DFT results

| Formula | Symmetry | Case | Functional | Drop in kink creation energy on geometry optimisation [meV] | Number of extra broken bonds per kink relative to the straight step (3.41 Å cutoff) |
|---|---|---|---|---|---|
| Al | Fm-3m | kink in the [011]-directed step bounding the (100) terrace, from the unreconstructed (29 -5 3) vicinal surface, kink spacing 11.4 Å, terrace width 10.3 Å | DFT-PBEsol | 39 | 1 |